1. Ta2Nb in P-3m1, (10-10) surface, 4.0 Å film: DFT-r2SCAN E_surf 2.85 J m⁻²
2. CaAlB3O7 in Cmme: optB88-vdW calculated widest band gap in the vicinity of the Fermi level 5.358 eV, calculated gap between the highest occupied and lowest unoccupied levels 5.358 eV
3. BN in P-6m2, Au substitutional on B (site 1 of 2), x_Au = 5.56%: r2SCAN+rVV10 total spin moment per cell 2 Bohr magnetons, maximum local spin moment 0.354 Bohr magnetons
4. PtTe2 in C2/m, 2D slab, N = 2 layers: DFT (LDA) D(E) averaged from about 0.2 eV below to about 0.2 eV above E_F 0.314 states/eV per atom
5. Co2AuCuN in P4/mmm: SevenNet-0 (machine-learned potential) volume 11.5 A^3/atom
6. CuCd2InSe4 in Cm, neutral Cu antisite on the Cd site (site 1 of 2), supercell of 32 atoms: r2SCAN+D3(BJ)-ATM calculated gap between the highest occupied and lowest unoccupied levels 0.000 eV
7. Hf2SSe3 in P21/m, 2D slab, 1-layer slab: TASK IP 6.16 eV
8. BaMg6Al2 in P4/mmm, Sn substitutional on Mg (12-fold site), 1 of 48 replaced: DFT (LDA) D(E) averaged from about 0.4 eV below to about 0.4 eV above E_F 0.450 states/eV per atom